Computed values

compound  symmetry  system  experiment  method  remark  result
α-Ti  P6_3/mmc  (11-20) facet, d_slab = 5.9 Å  Ti (P63/mmc): mean surface energy 1.7 J/m²  MEAM (force field)  -  surface energy 2.5 J/m2
monoclinic Bi4S3Se3  C2/m  sheet, 1L  -  PBE+D3  doubtful: it includes the strain energy of another functional's geometry  energy of formation -0.4 eV/atom
cubic CdO  Fm-3m  P substitutional on O, 1 in every 16 substituted  -  LDA  doubtful: the moment doesn't fit the electron count, so bands are partly filled on this k-mesh  calculated gap between filled and empty levels 0.000 eV
SnSi2C3  P3m1  neutral Si-on-Sn antisite, 54-atom cell, from the pure elements  -  SevenNet-0 (machine-learned potential)  -  defect formation energy -2.8 eV
orthorhombic CoMg4O5  Immm  -  -  LDA  -  net moment 0.3 μB/atom
monoclinic Bi4S3Te3  Cm  (010) facet, d_slab = 8.4 Å  -  GGA-PBEsol  -  surface energy 0.4 J/m2
orthorhombic Hf3TiO8  C222  neutral O vacancy (site 2 of 3), 36-atom supercell  -  GGA-PBE  -  mean outward shift of the defect site's first shell of neighbours -0.017 Å; largest shift of a host atom 0.072 Å
9R-ZnS  -  (11-20) facet, d_slab = 5.6 Å  -  LDA  -  mean distance to the nearest neighbour 2.242 Å; distance between the film's outermost nuclei 4.022 Å; shortest distance between two atoms 2.214 Å
AgCuS  Cmcm  (010) surface, 13.7 Å film  -  PET-OMAD-S+D3(BJ) (machine-learned potential)  -  surface energy 0.9 J/m2
SbTaSe4  -  sheet  -  WC  -  work function 5.5 eV
Pb3GeSi3C5  P3m1  Bi substituting for Pb (site 1 of 3), 1 in 9  -  vdW-DF-C09  -  calculated gap between filled and empty levels 0.000 eV
rhombohedral Hf2Zr2TiN5  R-3m  -  -  PET-MAD-S 1.6 (machine-learned potential)  -  bulk modulus 218 GPa